Calculated properties

Q: What does PBEsol on HSE06 geometries give for Mn on Ga's site in wurtzite GaN in P63mc (charge +1, spin 3/2, about Cs symmetry, nucleus: Ga with 4 N at 1.93 to 2.01 Å, 3.21 Å from the atom with the most spin) (remark: the isotropic part lacks core polarization)?
A: The isotropic ⁶⁹Ga hyperfine coupling a is 16.7 MHz and the axial ⁶⁹Ga hyperfine coupling b (A∥ = a + 2b) is 1.37 MHz.

Q: What does hybrid DFT (HSE06) give for the Be_Ga-Mg_Ga complex in β-Ga₂O₃ in C2/m, monoclinic (charge -1, spin 1/2, on the Ga site with 4 O at a mean 1.84 Å and the Ga site with 6 O at a mean 2.00 Å, about C1 symmetry, nucleus: Ga with 4 O at 1.81 to 1.91 Å, 1.91 Å from the atom with the most spin) (remark: the isotropic part lacks core polarization)?
A: The isotropic ⁶⁹Ga hyperfine coupling a is -80.5 MHz and the axial ⁶⁹Ga hyperfine coupling b (A∥ = a + 2b) is -1.37 MHz.